{"compound": "CdCl2-type nickel(II) iodide", "system": "nanosheet, 2 layers thick", "method": "DFT-PBEsol", "remark": "not the ground state", "magnetization M [μB per atom]": 0.7}
{"compound": "Heusler Co2MnSi", "space_group": "Fm-3m", "system": "(110) facet, film 5.9 angstroms in thickness", "method": "DFT-PBEsol", "magnetization M [μB per atom]": 1.1}